First-principles data

## amorphous indium-zinc oxide (2:1 In:Zn), O atom (neighbours Zn at 1.96 Å (which has 4 O), In at 2.18 Å (5 O), In at 2.19 Å (6 O), In at 2.20 Å (5 O); 2.42 Å from the defect) at an O vacancy (charge +2; the missing O was bonded to 2 In and 2 Zn; nearest metals Zn at 2.1 Å, In at 2.4 Å, Zn at 2.5 Å, In at 2.7 Å and In at 3.2 Å)
LAK on r2SCAN geometries results
remark: such values missed their lab check; a learned potential made the glass
¹⁷O quadrupole coupling C_Q (eQV_zz/h): 1.81 MHz
asymmetry parameter η of the electric field gradient tensor: 0.86